| crystal | symmetry | theory | result |
|---|---|---|---|
| Cs2RuO4 | Pnma | r2SCAN meta-GGA | cesium 5p occupation number per atom 5.9; band center ε_5p − E_VBM of occupied Cs states -8.17 eV; ruthenium 4d occupation number per atom 5.5; band center ε_4d − E_VBM of occupied Ru states -5.65 eV; oxygen 2p occupation number per atom 4.8; band center ε_2p − E_VBM of occupied O states -3.69 eV |
| GaPO4 | I-4 | r2SCAN meta-GGA | gallium 4s occupation number per atom 0.5; band center ε_4s − E_VBM of occupied Ga states -6.96 eV; gallium 4p occupation number per atom 0.8; band center ε_4p − E_VBM of occupied Ga states -4.18 eV; phosphorus 3p occupation number per atom 1.0; band center ε_3p − E_VBM of occupied P states -4.60 eV |
| Y4PtZn3 | P4/mmm | r2SCAN meta-GGA | yttrium 4d occupation number per atom 2.4; occupied Y 4d band center relative to the Fermi level -2.03 eV; platinum 5d occupation number per atom 9.0; occupied Pt 5d band center relative to the Fermi level -3.47 eV; zinc 3d occupation number per atom 9.9; occupied Zn 3d band center relative to the Fermi level -7.23 eV |
| Y5Zn2Bi | I4/mcm | r2SCAN meta-GGA | yttrium 4d occupation number per atom 2.2; occupied Y 4d band center relative to the Fermi level -1.51 eV; zinc 3d occupation number per atom 9.9; occupied Zn 3d band center relative to the Fermi level -7.14 eV; bismuth 6s occupation number per atom 1.6; occupied Bi 6s band center relative to the Fermi level -11.43 eV |
| K2La2USe6 | C2/m | r²SCAN+rVV10 | potassium 3p occupation number per atom 6.0; band center ε_3p − E_VBM of occupied K states -13.74 eV; lanthanum 5d occupation number per atom 1.7; lanthanum 4f occupation number per atom 0.2; band center ε_4f − E_VBM of occupied La states -1.55 eV; uranium 6d occupation number per atom 2.3 |
| Ca3Pt8Bi | R3m | r2SCAN meta-GGA | platinum 5d occupation number per atom 9.1; occupied Pt 5d band center relative to the Fermi level -3.28 eV; bismuth 6s occupation number per atom 1.9; occupied Bi 6s band center relative to the Fermi level -11.26 eV; bismuth 6p occupation number per atom 3.2; occupied Bi 6p band center relative to the Fermi level -3.96 eV |
| ZnBe2F6 | C2/c | r2SCAN meta-GGA | zinc 3d occupation number per atom 10; band center ε_3d − E_VBM of occupied Zn states -2.41 eV; fluorine 2p occupation number per atom 5.7; band center ε_2p − E_VBM of occupied F states -2.44 eV |
| MgCrV(PO4)2F2 | P1 | r²SCAN+U | oxygen 2p occupation number per atom 5.1; band center ε_2p − E_VBM of occupied O states -4.34 eV; fluorine 2p occupation number per atom 5.6; band center ε_2p − E_VBM of occupied F states -5.60 eV |
| PaRuPt2 | P4/mmm | r2SCAN meta-GGA | protactinium 6d occupation number per atom 3.2; occupied Pa 6d band center relative to the Fermi level -3.78 eV; protactinium 5f occupation number per atom 1.7; occupied Pa 5f band center relative to the Fermi level -2.25 eV; ruthenium 4d occupation number per atom 7.2; occupied Ru 4d band center relative to the Fermi level -2.19 eV |
| Pb2Cu(AsO4)2 | C2/m | r²SCAN+U | arsenic 4s occupation number per atom 0.5; band center ε_4s − E_VBM of occupied As states -8.55 eV; arsenic 4p occupation number per atom 1.2; band center ε_4p − E_VBM of occupied As states -4.82 eV; oxygen 2p occupation number per atom 5.0; band center ε_2p − E_VBM of occupied O states -2.64 eV |
| CeIrSb | Pnma | r2SCAN meta-GGA | cerium 5d occupation number per atom 2.3; occupied Ce 5d band center relative to the Fermi level -2.64 eV; cerium 4f occupation number per atom 1.2; occupied Ce 4f band center relative to the Fermi level -0.42 eV; iridium 5d occupation number per atom 8.1; occupied Ir 5d band center relative to the Fermi level -2.53 eV |
| C16H13BrO2S | P-1 | r²SCAN+rVV10 | carbon 2p occupation number per atom 2.8; band center ε_2p − E_VBM of occupied C states -5.04 eV; hydrogen 1s occupation number per atom 0.7; band center ε_1s − E_VBM of occupied H states -5.83 eV; oxygen 2p occupation number per atom 4.5; band center ε_2p − E_VBM of occupied O states -4.32 eV |